Calculated properties

amorphous phase of In-Ga-Zn-O with 1:3:2 cation stoichiometry, Zn atom (bonded to 4 O; 2.81 Å from the defect) at an O vacancy with one H 2.6 Å away (charge -1; as H on metal; the missing O was bonded to 1 Ga and 3 Zn; the metals nearest to the vacant site are Ga at 1.5 Å, Zn at 1.7 Å, Zn at 1.8 Å, Zn at 3.0 Å and Ga at 3.3 Å) / r²SCAN (remark: not checked against measurements; a learned potential made the glass; metals trap two of the electrons, and in HSE06 such forms are almost never as stable as charge +1; without the cell's charged background, about 0.2 eV higher per unit of positive charge; with the core hole its sign may differ) / initial-state ΔBE(Zn 1s) vs. the Zn mean in the defect-free film: 0.03 eV / ΔE$_B$(Zn 1s, initial state) with respect to the same site in the defect-free cell: 0.06 eV
amorphous phase of In-Ga-Zn-O with 1:3:6 cation stoichiometry, Zn atom (bonded to 4 O; 3.07 Å from the defect) at an O vacancy holding one H (charge -1; as H on metal; the missing O was bonded to 1 In, 1 Ga and 2 Zn; nearest metals Zn at 1.6 Å, Zn at 1.8 Å, Ga at 2.2 Å, In at 2.3 Å and Zn at 2.6 Å) / r²SCAN (remark: not checked against measurements; a learned potential made the glass; it may ionize in a larger cell; metals trap two of the electrons, and in HSE06 such forms are almost never as stable as charge +1; without the cell's charged background, about 0.2 eV higher per unit of positive charge; with the core hole its sign may differ) / initial-state ΔBE(Zn 1s) vs. the Zn mean in the defect-free film: -0.29 eV / ΔE$_B$(Zn 1s, initial state) with respect to the same site in the defect-free cell: -0.02 eV
amorphous phase of In-Ga-Zn-O with 1:1:4 cation stoichiometry, Zn atom (neighbours O at 1.88, 2.08 and 2.11 Å; H at 1.63 Å; nearest metal Ga at 2.66 Å; 1.35 Å from the defect) at an O vacancy holding one H (charge -1; as H on metal; the missing O was bonded to 2 Ga and 2 Zn; nearest metals Zn at 1.3 Å, Ga at 1.9 Å, Ga at 2.4 Å, Zn at 2.5 Å and Zn at 2.9 Å) / r²SCAN (remark: not checked against measurements; a learned potential made the glass; metals trap two of the electrons, and in HSE06 such forms are almost never as stable as charge +1; without the cell's charged background, about 0.2 eV higher per unit of positive charge; with the core hole its sign may differ) / initial-state ΔBE(Zn 1s) vs. the Zn mean in the defect-free film: 0.93 eV / ΔE$_B$(Zn 1s, initial state) with respect to the same site in the defect-free cell: 0.82 eV
amorphous In-Zn oxide (In:Zn = 2:1), Zn atom (bonded to 4 O; 2.68 Å from the defect) at interstitial H (charge -1; as a hydroxyl; nearest metals Zn at 2.2 Å, In at 2.3 Å, In at 2.4 Å, In at 2.6 Å and Zn at 2.7 Å) / r²SCAN (remark: not checked against measurements; a learned potential made the glass; it may ionize in a larger cell; metals trap two of the electrons, and in HSE06 such forms are almost never as stable as charge +1; includes a lasting rearrangement of the glass; without the cell's charged background, about 0.2 eV higher per unit of positive charge; with the core hole its sign may differ) / initial-state ΔBE(Zn 1s) vs. the Zn mean in the defect-free film: 0.38 eV / ΔE$_B$(Zn 1s, initial state) with respect to the same site in the defect-free cell: 0.07 eV
non-crystalline In-Zn oxide of metal composition In:Zn = 1:5, Zn atom (bonded to 4 O; to 3 O without the defect; 3.05 Å from the defect) at an O vacancy holding one H (charge +1; as H on metal; the missing O was bonded to 1 In and 3 Zn; nearest metals Zn at 2.1 Å, Zn at 2.2 Å, Zn at 2.4 Å, In at 2.4 Å and Zn at 3.1 Å) / r²SCAN (remark: not checked against measurements; a learned potential made the glass; without the cell's charged background, about 0.2 eV higher per unit of positive charge; with the core hole its sign may differ) / initial-state ΔBE(Zn 1s) vs. the Zn mean in the defect-free film: 0.57 eV / ΔE$_B$(Zn 1s, initial state) with respect to the same site in the defect-free cell: -0.07 eV
non-crystalline Ga-Zn oxide of metal composition Ga:Zn = 1:2, Zn atom (bonded to 4 O; 3.58 Å from the defect) at interstitial H (charge -1; as H on metal; nearest metals Zn at 1.6 Å, Ga at 2.9 Å, Zn at 3.0 Å, Zn at 3.2 Å and Ga at 3.4 Å) / r²SCAN (remark: not checked against measurements; a learned potential made the glass; usually not the lowest form at this charge; without the cell's charged background, about 0.2 eV higher per unit of positive charge; with the core hole its sign may differ) / initial-state ΔBE(Zn 1s) vs. the Zn mean in the defect-free film: 0.21 eV / ΔE$_B$(Zn 1s, initial state) with respect to the same site in the defect-free cell: -0.05 eV
amorphous phase of In-Ga-Zn-O with 1:4:1 cation stoichiometry, Zn atom (bonded to 4 O and 1 H; to 5 O without the defect; 1.79 Å from the defect) at an O vacancy holding one H (charge +1; as H on metal; the missing O was bonded to 1 In, 1 Ga and 2 Zn; nearest metals Zn at 1.9 Å, Zn at 1.9 Å, In at 2.2 Å, Ga at 2.5 Å and Ga at 3.6 Å) / r²SCAN (remark: not checked against measurements; a learned potential made the glass; without the cell's charged background, about 0.2 eV higher per unit of positive charge; with the core hole its sign may differ) / initial-state ΔBE(Zn 1s) vs. the Zn mean in the defect-free film: 0.78 eV / ΔE$_B$(Zn 1s, initial state) with respect to the same site in the defect-free cell: 0.49 eV
non-crystalline In-Zn oxide of metal composition In:Zn = 5:1, Zn atom (neighbours O at 1.95, 1.97, 2.01 and 2.02 Å; nearest metal Zn at 3.01 Å; 2.14 Å from the defect) at an O vacancy (charge +2; the missing O was bonded to 1 In and 2 Zn; nearest metals Zn at 2.0 Å, Zn at 2.1 Å, In at 2.3 Å, Zn at 3.2 Å and In at 3.6 Å) / r²SCAN (remark: not checked against measurements; a learned potential made the glass; without the cell's charged background, about 0.2 eV higher per unit of positive charge; with the core hole its sign may differ) / initial-state ΔBE(Zn 1s) vs. the Zn mean in the defect-free film: 0.55 eV / ΔE$_B$(Zn 1s, initial state) with respect to the same site in the defect-free cell: 0.57 eV
non-crystalline Ga-Zn oxide of metal composition Ga:Zn = 1:5, Zn atom (bonded to 4 O; 2.92 Å from the defect) at an O vacancy holding one H (charge -1; as H on metal; the missing O was bonded to 2 Ga and 1 Zn; nearest metals Ga at 1.6 Å, Zn at 2.0 Å, Ga at 2.9 Å, Zn at 3.0 Å and Zn at 3.3 Å) / r²SCAN (remark: not checked against measurements; a learned potential made the glass; metals trap two of the electrons, and in HSE06 such forms are almost never as stable as charge +1; without the cell's charged background, about 0.2 eV higher per unit of positive charge; with the core hole its sign may differ) / initial-state ΔBE(Zn 1s) vs. the Zn mean in the defect-free film: 0.63 eV / ΔE$_B$(Zn 1s, initial state) with respect to the same site in the defect-free cell: 0.20 eV
amorphous phase of In-Ga-Zn-O with 3:1:2 cation stoichiometry, Zn atom (neighbours O at 1.95, 2.02, 2.03 and 2.04 Å; nearest metal Zn at 3.08 Å; 2.2 Å from the defect) at an O vacancy (charge +2; the missing O was bonded to 2 In and 1 Zn; nearest metals Zn at 2.2 Å, In at 2.6 Å, In at 2.6 Å, Zn at 2.9 Å and In at 3.1 Å) / r²SCAN (remark: not checked against measurements; a learned potential made the glass; without the cell's charged background, about 0.2 eV higher per unit of positive charge; with the core hole its sign may differ) / initial-state ΔBE(Zn 1s) vs. the Zn mean in the defect-free film: 0.55 eV / ΔE$_B$(Zn 1s, initial state) with respect to the same site in the defect-free cell: 0.79 eV
non-crystalline Ga-Zn oxide of metal composition Ga:Zn = 2:1, Zn atom (bonded to 5 O; to 6 O without the defect; 3.60 Å from the defect) at an O vacancy holding one H (charge +1; as H on metal; the missing O was bonded to 3 Ga; nearest metals Ga at 1.7 Å, Ga at 2.1 Å, Ga at 3.0 Å, Ga at 3.0 Å and Zn at 3.1 Å) / r²SCAN (remark: not checked against measurements; a learned potential made the glass; without the cell's charged background, about 0.2 eV higher per unit of positive charge; with the core hole its sign may differ) / initial-state ΔBE(Zn 1s) vs. the Zn mean in the defect-free film: 0.01 eV / ΔE$_B$(Zn 1s, initial state) with respect to the same site in the defect-free cell: -0.02 eV
amorphous phase of In-Ga-Zn-O with 1:2:1 cation stoichiometry, Zn atom (neighbours O at 1.97, 1.97, 2.03 and 2.07 Å; nearest metal Ga at 2.78 Å; 2.9 Å from the defect) at interstitial H (charge +1; as a hydroxyl; nearest metals Ga at 2.5 Å, Ga at 2.5 Å, Zn at 2.9 Å, In at 3.0 Å and In at 3.9 Å) / r²SCAN (remark: not checked against measurements; a learned potential made the glass; without the cell's charged background, about 0.2 eV higher per unit of positive charge; with the core hole its sign may differ) / initial-state ΔBE(Zn 1s) vs. the Zn mean in the defect-free film: 0.54 eV / ΔE$_B$(Zn 1s, initial state) with respect to the same site in the defect-free cell: 0.45 eV
non-crystalline In-Zn oxide of metal composition In:Zn = 1:3, Zn atom (bonded to 3 O; to 4 O without the defect; 1.78 Å from the defect) at an O vacancy (charge 0; the missing O was bonded to 1 In and 3 Zn; nearest metals Zn at 1.6 Å, Zn at 1.8 Å, Zn at 1.8 Å, In at 2.6 Å and Zn at 3.1 Å) / r²SCAN (remark: not checked against measurements; a learned potential made the glass; with the core hole its sign may differ) / initial-state ΔBE(Zn 1s) vs. the Zn mean in the defect-free film: 0.85 eV / ΔE$_B$(Zn 1s, initial state) with respect to the same site in the defect-free cell: 0.62 eV